Simulation summary

crystal & system & functional & remark & solution energy (taking up bixbyite In2O3 and giving off rutile TiO2) [eV per In] & magnitude of the change on doping in the vacuum-level step [eV] \\
\hline
free-standing (101)-oriented anatase TiO$_{2}$ film (I41/amd, 6 cation layers thick) & 2×1 in-plane supercell, bare slab, 2 In replacing Ti plus 1 O vacancy in a 39 Å² cell, dopants in the film's middle layers & r2SCAN on r2SCAN+rVV10 geometries & not checked against measurements & 1.402 & 0.03 \\